DFT results

Crystal; Symmetry; Case; Theory; Remark; Surface energy [J/m²]
MnFeB; Cmcm; (101) face; DFT (r2SCAN); -; 2.27
NbCr3C3; R3m; (01-18) face; DFT (r2SCAN); -; 1.83
BaCu2S2; I41/amd; (001) face; DFT (r2SCAN); may be polar; 0.92
Cr9Ga2Si; P42/mmc; (001) face; DFT (r2SCAN); -; 1.81
RuWO4; P-421m; (001) face; DFT (r2SCAN); -; 1.59
Zr3NbFe8; P-4m2; (100) face; r2SCAN+rVV10; -; 2.81
FeThN2; P4/mmm; (112) surface; DFT (r2SCAN); -; 1.59
VMn3Co8Si4; Pm-3m; (110) face; DFT (r2SCAN); -; 2.45
B4 MgSe; -; (11-20) face; DFT (r2SCAN); -; 0.51
Mo2Mn3Si; P63/mmc; (11-20) surface; r2SCAN+rVV10; -; 2.50
Mn2CrO6; P42/mnm; (101) face; DFT (r2SCAN); -; 1.54
Gd2CrNiSi4; Pmmn; (105) face; DFT (r2SCAN); -; 1.44
ordered In0.25Al0.75N; Cm; (31-3) face; DFT (r2SCAN); -; 1.98
BiPaO4; I41/amd; (101) face; DFT (r2SCAN); -; 0.76
InGaSnO5; P2/m; (001) face; DFT (r2SCAN); -; 1.13
Y6MnTe2; P-62m; (11-20) surface; DFT (r2SCAN); -; 0.83
Th3Sb3As; R3c; (21-31) face; r2SCAN+rVV10; -; 1.19
TaOsAs; F-43m; (210) face; DFT (r2SCAN); -; 2.43
Be3SiB2; I-42d; (102) face; DFT (r2SCAN); -; 1.93
ZrNbFe2Co2AlSn; P-4m2; (211) surface; r2SCAN+rVV10; -; 2.49
Sr2AgCdSnBi; P3m1; (10-11) face; DFT (r2SCAN); -; 0.56
SrAlC2; R-3m; (01-15) face; DFT (r2SCAN); -; 0.62
ordered BeSnAs1.5P0.5; C2; (210) face; r2SCAN+rVV10; -; 1.05
Pd8Sb; I4/mmm; (110) face; DFT (r2SCAN); -; 1.49